Simulation summary

## bare TiN(100), ordered monolayer of the carboxylic acid C13H10O2 (R-COOH → RCOO* + ½ H2, R = biphenyl-4-yl)
rev-vdW-DF2 results
remark: not checked against measurements; a small difference, which magnifies errors
differential reaction energy per molecule from 3.20 to 3.74 molecules/nm² (negative = favorable): -3.2 eV
differential reaction energy per molecule from 3.74 to 4.48 molecules/nm² (negative = favorable): -3.4 eV

## bare copper(111), inhibitor layer of pentanenitrile (bound by BuCN → C5H8N* + ½ H2), A = 1.48 nm² per cell
r2SCAN+rVV10 results
remark: this method missed its lab check on layers' densities and losses; this layer may not form
ΔE_rxn per added molecule, 0 → 0.7 nm⁻²: -0.04 eV
ΔE_rxn per added molecule, 0.7 → 1.3 nm⁻²: -0.05 eV
ΔE_rxn per added molecule, 1.3 → 2 nm⁻²: -0.35 eV
ΔE_rxn per added molecule, 2 → 2.7 nm⁻²: -0.08 eV
ΔE_rxn per added molecule, 2.7 → 3.4 nm⁻²: -0.24 eV
ΔE_rxn per added molecule, 3.4 → 4 nm⁻²: 0.37 eV